a-InGaZnO4 (cooling rate 270 K/ps), In atom (bonded to 5 O; 3.48 Å from the defect) at an O vacancy holding one H (charge +1; as H on metal; the missing O was bonded to 2 In and 2 Zn; nearest metals Zn at 2.0 Å, Zn at 2.0 Å, In at 2.1 Å, Zn at 3.2 Å and Ga at 3.3 Å); r²SCAN (remark: not checked against measurements; a learned potential made the glass; includes a lasting rearrangement of the glass; without the cell's charged background, about 0.2 eV higher per unit of positive charge; with the core hole its sign may differ); initial-state In 1s binding energy relative to the average for indium in the defect-free film 0.38 eV; initial-state chemical shift of the In 1s XPS binding energy from the same atom's defect-free value 0.09 eV
W3NiB3 in Cmcm, r2SCAN structure, axes a < b < c; r2SCAN+SOC + Boltzmann transport with a constant mean free path (remark: the same calculation in r2SCAN missed its lab check); Hall carrier concentration nH at 295 K (from the magnitude of the mean RH) 2.46 ×10²² cm⁻³; Hall mobility per nanometre of carrier mean free path (T = 295 K) 1.60 cm² V⁻¹ s⁻¹
gas-phase dissociation PhEt → Ph + C2H5, parent molecule: ethylbenzene; r2SCAN-D4//ωB97X-D3(BJ) (remark: not checked against measurements); bond dissociation energy at 0 K 3.92 eV
clean (111) surface of copper, bis(cyclopentadienyl)ruthenium adsorbed on a full inhibitor layer of butanethiol (bound by BuSH → C4H9S* + ½ H2; 6.1 per nm²), less one molecule per cell,, 1.48 nm² cell, gas at 10 Pa; transition-state theory on rev-vdW-DF2//r2SCAN+rVV10 (remark: not checked against measurements; with estimated vibrations); log₁₀ of the equilibrium fractional surface coverage of the undissociated molecule at 250 °C, reactions excluded -12.0
4H-SiC in P63mc, F on C's site next to a vacancy of C, 4H polytype, charge 0, spin 1/2, on the quasi-cubic site of C and the quasi-cubic site of C, about C1 symmetry, nucleus: F with 2 Si at 1.80 to 1.86 Å, part of the defect, 2.57 Å from the atom with the most spin; HSE (remark: in a test radical the isotropic part was over 25% off the all-electron value); a_iso(¹⁹F) 1259 MHz; axial component b of the fluorine-19 hyperfine interaction (A∥ = a_iso + 2b) 49.0 MHz
one added water molecule (whole or as two hydroxyls) in amorphous In-Ga oxide (In:Ga = 3:1), mean over sites beside voids, Fermi level at the conduction band minimum, against water vapour; r²SCAN (remark: a learned potential made the glass; not checked against measurements, and a related check on crystals missed; without dispersion); formation energy (charge 0, as two hydroxyls) -1.13 eV; formation energy (charge 0, as a whole molecule) -0.50 eV
isolated neutral F–Hg atom pair, lowest electronic state found, head-on collision, by centre-of-mass energy; scalar-relativistic MP2 (remark: not checked against measurements); distance of closest approach at 1000 eV 0.516 Å; distance of closest approach at 3000 eV 0.3503 Å
vacuum-separated Hf0.5Zr0.5O2 (100) slab containing 6 cation planes and constructed from the non-centrosymmetric orthorhombic structure (space group Pca2_1), polar axis c, Hf and Zr in alternate planes, with 3 H2O taken up on each face per 26 Å² cell; r2SCAN+rVV10 (remark: not checked against measurements); ⟨dM–O⟩ for μ_2-O at the positive polar surface 2.03 Å; avg. Bader charge of O (CN = 2, +P surface) -1.28 e; ⟨dM–O⟩ for μ_3-O at the positive polar surface 2.14 Å; avg. Bader charge of O (CN = 3, +P surface) -1.35 e; average M–OH distance for OH bridging 2 metal centers on the P+ side 2.15 Å; avg. Bader partial charge of OH (bound to 2 cations, positive polar surface) -0.69 e
dissociation of adsorbed CH3CHCH2 into adsorbed CH2CHCH2 and H on Co/Si-terminated CoSi(100) at a preadsorbed Si coverage of 15.4 nm⁻², 1.17 nm² cell; optB88-vdW//rev-vdW-DF2 (remark: the same calculation in rev-vdW-DF2 missed its lab check on clean surfaces' barriers; the barrier may be too high, as the path starts above the reactants' lowest state; the surface itself rearranges; the layer rearranges into a higher form than its reference, and a lower one may exist); ETS relative to the gas-phase reactant 0.01 eV; coverage-induced shift of the transition-state energy from its clean-surface value, both relative to the gas phase 0.60 eV
clean (0001) surface of ruthenium, (cyclopentadienyl)tris(dimethylamido)hafnium adsorbed on a full inhibitor layer of 1,3-dimethylimidazol-2-ylidene (bound by IMe → C5H7N2* + ½ H2; 3.8 per nm²), less one molecule per cell,, 1.57 nm² cell; r2SCAN+rVV10 (remark: not checked against measurements); adsorption energy for molecular (undissociated) adsorption, negative if favorable -1.15 eV
amorphous Al2O3 with 7.2 OH per 100 Å² of surface, CF3C2H4SH adsorbed, 1.11 nm² cell, gas at 10 Pa; transition-state theory on ωB97M-V//r2SCAN+rVV10 (remark: not checked against measurements; one patch of a glass that a learned potential made; the slab has a lower form); log₁₀ of the equilibrium fractional surface coverage of the undissociated molecule at 250 °C, reactions excluded -5.1
gaseous WOCl4(NCMe), NCMe: acetonitrile; PBE0-D3(BJ); permanent electric dipole moment 7.89 D; energy of the highest-lying occupied molecular orbital -8.27 eV; calculated HOMO–LUMO gap 4.11 eV; ZPE correction to the electronic energy 146.5 kJ mol⁻¹; standard molar entropy at 298 K 498 J/(mol K); harmonic frequency of the mode with the highest IR intensity 367 cm^-1
reaction Al(C2H5)(acac)* → Al(C2H5)* + acac* on Al-terminated RuAl(100), acac: acetylacetonate; optB88-vdW//rev-vdW-DF2 (remark: this method puts whole depositions too far uphill); ΔEr (each adsorbed species calculated separately) 1.99 eV
the sublimation W2(O2CCF3)4(s) → W2(O2CCF3)4(g), molecules joined by long bonds, space group P-1, 1 formula unit per primitive cell, hypothetical packing copied from the Mo analogue; rev-vdW-DF2 (remark: this method missed its lab check on differences between like compounds; probably too high, as the crystal has no thermal expansion or disorder; a very soft mode may overstate the entropy and pressure); entropy change on sublimation at 298 K and 1 bar 271 J/(mol K)
clean p(2×2) Si(100) with tilted (buckled) surface dimers and adsorbed SnCl4, coverage 0.85 per nm², intact; r2SCAN+rVV10 (remark: partly dissociated, with a bond stretched by over 18%; at best metastable, as a reacted form is lower in r2SCAN+rVV10); Bader net charge on the adsorbed molecule or its fragments -1.81 e; vacuum level shift ΔE_vac due to adsorption -0.12 eV; magnitude of the net Hirshfeld spin moment on the adsorbate 0.02 Bohr magnetons
clean CoSi2(111) surface with Si–Co–Si trilayer termination, surface Si atom (bonded to 3 Co, and to Cl and Mo of the adsorbate; 0.3 Å above the adsorbate-free surface's top heavy atom) beside reacted MoCl5 (split into Cl3Mo (on Co and Si), Cl (on Co and Si) and Cl (on Si)), coverage 0.91 per nm²; r2SCAN ΔSCF on r2SCAN+rVV10 geometries (remark: its lab check passed, but had no case like this; other products may be lower); silicon 2p3/2 electron binding energy below the Fermi level after calibration against a single experimental peak 99.51 eV; silicon 2p3/2 core-electron binding energy shift (ΔCEBE) from the same level in the substrate 0.12 eV; initial-state contribution to the Si 2p3/2 core-level shift relative to the substrate peak 0.18 eV; Si 2p3/2 XPS shift due to final-state effects, measured from the substrate's own peak -0.06 eV